Simulation summary

Compound; Space group; System; Theory; Remark; Surface energy [J/m2]; observed
TiHfCN; P4/mmm; (110) surface plane, thickness t = 6.7 Å; PET-OMat-S (machine-learned potential); -; 1.40; -
Ni₂Al₅; R3̄m; (112̄0) surface plane, thickness t = 4.2 Å; EAM (force field); -; 1.43; -
Pd; Fm-3m; (111) surface, 9.1 Å film; DFT (PBEsol); doubtful: it includes the strain energy of another functional's geometry; 1.68; Pd (fcc, Fm-3m): mean surface energy 2.1 J/m²
gold (Au); Im3̄m; (111) surface plane, thickness t = 4.8 Å; PET-OMAD-S (machine-learned potential); -; 1.22; Au (Fm-3m): mean surface energy 1.4 J/m² (solid-vapor)
phenacite-type germanium nitride; -; (0001) surface plane, thickness t = 7.7 Å; SCAN; doubtful: it includes the strain energy of another functional's geometry; 2.29; -
ordered Si₁.₅Ge₀.₅C; I4̄m2; (100) surface plane, thickness t = 4.9 Å; SevenNet-l3i5 (machine-learned potential); -; 1.36; -
ordered Zr₀.₅Ti₀.₅Si₂; C2/m; (110) surface plane, thickness t = 7.0 Å; DFT (PBEsol); -; 2.09; -
wurtzite AlN; P63mc; (10-10) surface, 21.4 Å film; MEAM (force field); -; 1.61; -
mercury telluride (HgTe); F4̄3m; (110) surface plane, thickness t = 6.9 Å; DFT (PBE); doubtful: it includes the strain energy of another functional's geometry; 0.14; -
hcp zinc; P6₃/mmc; (101̄0) surface plane, thickness t = 6.8 Å; PET-OMat-S (machine-learned potential); -; 0.48; Zn (P63/mmc): mean surface energy 0.83 J/m² (solid-vapor, at the melting point)
NiAg₃; Pm3̄m; (111) surface plane, thickness t = 6.8 Å; DFT (PBE); doubtful: it includes the strain energy of another functional's geometry; 0.89; -
RuIr; P-3m1; (10-10) surface, 7.0 Å film; DFT (PBE); doubtful: it includes the strain energy of another functional's geometry; 3.02; -